Simulation summary

crystal & symmetry & system & functional & remark & result \\
\hline
4H-SiC & P63mc & Be on Si's site next to Mg on Si's site, 4H polytype, charge 0, spin 1, on the hexagonal site of Si and the hexagonal site of Si, about C1 symmetry, nucleus: C with 4 Si at 1.88 to 1.90 Å, 2.91 Å from the atom with the most spin & r2SCAN on HSE06 geometries & may be spin-contaminated & spin-up minus spin-down electron count in the atom's Voronoi cell 0.090 electrons \\
AlN (aluminium nitride) & - & S(N)–Ge(Al) pair, q = -2 & r²SCAN & such values missed their lab check, which had only other elements & initial-state ΔEB(Al 2p), defective minus perfect crystal, for a single atom 3.5 Å from the defect centre (lower signed value of 2 site types there) -1.21 eV; initial-state Al 2p core-level binding energy shift relative to the pristine crystal for an atom 3.5 Å from the defect center (higher value of 2 inequivalent site types at that distance) -1.03 eV; Al 2p initial-state CLS (binding-energy scale, perfect-crystal reference) of one atom at a distance of 3.6 Å from the defect centre -0.95 eV \\
CH3OH(a) → CH3(a) + OH(a) on chlorine-precovered molybdenum (321) at 7.2 Cl nm⁻² & - & simulation cell of 1.11 nm² in the surface plane & RPBE//rev-vdW-DF2 & not checked against measurements & ΔE_rxn (species adsorbed separately) -1.26 eV \\
O vacancy near the amorphous Y2O3/amorphous SiO2 interface & - & 1.3 Å into the amorphous Y2O3 from interface 1, total charge 0, reaction: among the atoms of the O vacancy + H2, a step that breaks Y-O, Y-H, Y-O and Y-H and forms Y-H, Y-O, Y-H and Y-H & r2SCAN+rVV10 & one path at one site in one model; an end point may not be fully relaxed; the path dips below its end; not checked against measurements & final-state energy, EFS, with the bare neutral site and H2 in the gas phase as the energy zero -1.91 eV \\
Ge(110) terminated with one F per outermost Ge atom & - & etch step Cl2(g) → Cl (on its neighbour Ge) + Cl (on the site's own Ge), with the surface's Ge-Ge (the named bond) parted (the first reaction of Cl2 near the Ge-Ge chain bond of (*Ge)(*GeF)GeF2; once the site has reacted with 1 F2), lateral cell area of 1.36 nm² & r2SCAN+rVV10 & not checked against measurements & pre-reaction adsorption energy, negative for a bound state -0.36 eV; ΔE_rxn (separated reactants → product) -2.52 eV \\
amorphous In3GaZn2O8 with an amorphous Al2O3 overlayer & - & O atom (bonded to 3 Al at 1.79 to 1.86 Å; 2.7 Å from the defect's centre; 1.2 Å into the amorphous Al2O3 from the interface) at an O vacancy (charge 0; 1.1 Å into the amorphous In3GaZn2O8 from the interface) in a stack & PBEsol ΔSCF on HSE06 geometries & atoms' shifts narrowly missed their lab check; one small model of the interface; includes a wider rearrangement of the stack; atoms move off their sites & O 1s XPS peak shift toward higher binding energy from the average position inside the amorphous Al2O3 before the defect is introduced 0.44 eV; oxygen 1s chemical shift excluding final-state screening, referred to the average photoemission line inside the amorphous Al2O3 film without the defect 0.63 eV; core-hole relaxation contribution to the O 1s chemical shift vs. the defect-free a-Al2O3 interior average -0.19 eV \\
bare TiN(100) & - & B atom (in B2H5; bonded to 4 H and B) of the adsorbed product of the step B2H6 → H* + B2H5* (B2H6 dissociates at its B-H bond), coverage 0.86 per nm² & r2SCAN ΔSCF on r2SCAN+rVV10 geometries & not checked against measurements; the product may have lower forms & EB(B 1s) + Φ(adsorbate-free surface) − EB(B 1s, B bonded to 4 H and B in B2H6 gas) -4.36 eV; initial-state term of ΔEB(B 1s) relative to B bonded to 4 H and B in gaseous B2H6 (adsorbate-free work function φ added to the surface EB) -1.40 eV; B 1s binding-energy shift due to final-state screening (relative to B with bonds to 4 H and B in B2H6 vapour, after adding the adsorbate-free surface's work function) -2.96 eV \\
reaction CH3CH2I* → CH2CH2I* + H* on Ru(0001) precovered with 1.3 DMBD per nm² & - & 1.59 nm² cell, dmbd: 2,3-dimethylbutadiene & rev-vdW-DF2 & this method missed its lab check on clean surfaces' barriers; any barrier to entering the layer is left out; a reactant or product has no intact minimum; further bonds break past the saddle & transition-state energy referenced to the vapor-phase reactant -1.15 eV \\